Computed values

triclinic C₈H₂₄Cl₂AuN₄O₈ [P-1]
functional: r²SCAN+rVV10
ΔE<sub>f</sub>: -0.19 eV atom⁻¹